According to r2SCAN, a Ga atom (bonded to 4 O; 3.62 Å from the defect) at an O vacancy holding one H (charge -1; as H on metal; the missing O was bonded to 4 Ga; nearest metals Ga at 1.4 Å, Ga at 1.8 Å, Ga at 2.3 Å, Ga at 2.5 Å and Ga at 3.3 Å) in amorphous In-Ga oxide (In:Ga = 1:5) (remark: not checked against measurements; a learned potential made the glass; it may ionize in a larger cell; metals trap two of the electrons, and in HSE06 such forms are almost never as stable as charge +1; without the cell's charged background, about 0.2 eV higher per unit of positive charge; with the core hole its sign may differ) has an initial-state contribution to the Ga 1s binding energy shift from the average over Ga atoms in the defect-free film of 0.07 eV and a Ga 1s binding energy shift without final-state effects, relative to the same atom in the absence of the defect of -0.32 eV.
At the r2SCAN level, a Ga atom (bonded to 5 O; 3.86 Å from the defect) at an O vacancy (charge 0; the missing O was bonded to 2 Ga and 1 Zn; nearest metals Ga at 1.3 Å, Zn at 1.8 Å, Ga at 2.4 Å, Ga at 2.9 Å and Zn at 3.5 Å) in Ga-Zn-O in the amorphous phase (Ga:Zn at. ratio 5:1) (remark: not checked against measurements; a learned potential made the glass; with the core hole its sign may differ) shows an initial-state contribution to the Ga 1s binding energy shift from the average over Ga atoms in the defect-free film of 0.05 eV and a Ga 1s binding energy shift without final-state effects, relative to the same atom in the absence of the defect of -0.11 eV.
According to r2SCAN, a Ga atom (bonded to 4 O; to 5 O without the defect; 2.30 Å from the defect) at an O vacancy (charge 0; the missing O was bonded to 1 In, 2 Ga and 1 Zn; nearest metals In at 1.6 Å, Ga at 1.7 Å, Ga at 2.3 Å, Zn at 2.8 Å and Ga at 3.4 Å) in amorphous In-Ga-Zn oxide (In:Ga:Zn = 2:3:1) (remark: not checked against measurements; a learned potential made the glass; with the core hole its sign may differ) has an initial-state contribution to the Ga 1s binding energy shift from the average over Ga atoms in the defect-free film of 0.52 eV and a Ga 1s binding energy shift without final-state effects, relative to the same atom in the absence of the defect of 0.28 eV.
At the r2SCAN level, a Ga atom (with a share of the trapped electrons; neighbours O at 1.88, 1.92 and 2.06 Å; nearest metal Ga at 2.54 Å; 1.38 Å from the defect) at an O vacancy holding one H (charge -1; as H on metal; the missing O was bonded to 3 Ga; nearest metals Ga at 1.4 Å, Ga at 1.5 Å, Ga at 2.6 Å, Ga at 2.8 Å and Ga at 3.4 Å) in amorphous Ga2O3 (remark: not checked against measurements; a learned potential made the glass; the structure isn't a minimum in HSE06; metals trap two of the electrons; without the cell's charged background, about 0.2 eV higher per unit of positive charge; with the core hole its sign may differ) shows an initial-state contribution to the Ga 1s binding energy shift from the average over Ga atoms in the defect-free film of 0.09 eV and a Ga 1s binding energy shift without final-state effects, relative to the same atom in the absence of the defect of 0.17 eV.